{"formula": "AuSbSn", "sg": "F-43m", "xc": "LAK", "mean magnitude of the group velocity on the Fermi surface [10⁵ m/s]": 5.785}
{"formula": "Cl2 Cs2 I2 Mg1", "sg": "I4/mmm, No. 139", "case": "-2.25% uniaxial strain along [100]", "xc": "r2SCAN+D3(BJ)-ATM", "volume per atom [Å³/atom]": 36}
{"formula": "Mg2YPd2", "sg": "I4/mmm", "xc": "PET-OMat-S (machine-learned potential)", "lowest ω_opt(Γ) (< 0 if imaginary) [cm-1]": 91.09}
{"formula": "Mo8 Nb1 Ta1 W2", "sg": "P-1, No. 2", "xc": "r²SCAN", "longest Ta bond length in the first coordination shell [Å]": 2.777}
{"formula": "Cs1 In1 S2", "sg": "I-4m2, No. 119", "xc": "PBEsol on HSE06 bands + spin-orbit coupling", "μn (directional avg., T = 300 K) [cm² V⁻¹ s⁻¹]": 108.2, "μn (⊥ c, T = 300 K) [cm² V⁻¹ s⁻¹]": 112.9, "electron mobility μe in the c direction at room temperature [cm² V⁻¹ s⁻¹]": 98.90}
{"formula": "Al2 Ga1 N5 Sc2", "sg": "R3m, No. 160", "xc": "r2SCAN0", "volume per atom [Å³/atom]": 10}
{"formula": "Br1 Cl1 I1 La1", "sg": "Pm, No. 6", "xc": "GGA-PBEsol", "volume per atom [Å³/atom]": 31}
{"formula": "Ag2 Se3 Si1", "sg": "P21/c, No. 14", "xc": "r²SCAN", "lowest ω_opt(Γ) (< 0 if imaginary) [cm-1]": 27.29}
{"formula": "ScW5", "sg": "Cmmm", "xc": "HSE03+SOC", "density of states N(E) averaged over approximately EF ± 0.2 eV [states/eV per atom]": 0.478}
{"formula": "Ca2Co2BSi", "sg": "C2/m", "xc": "HISS", "theoretical electronic band gap [eV]": 0.0}
{"formula": "Cd1 La4 Ni1 O4", "sg": "Cmmm, No. 65", "xc": "vdW-DF2", "density of states N(E) averaged over approximately EF ± 0.4 eV [states/eV per atom]": 0.675, "highest phonon frequency at q = 0 for the cell used in the calculation [cm-1]": 478.5}
{"formula": "La1 Ni1 Ti2", "sg": "P4/mmm, No. 123", "xc": "PET-OMat-S (machine-learned potential)", "B0 [GPa]": 70}